Calculated properties

Ru12Zr2Si7 in P-6, hexagonal, Zr_i^× center, cell size N_atoms = 42; DFT-HSE06; N(E) within ~0.4 eV of EF 0.476 states/eV per atom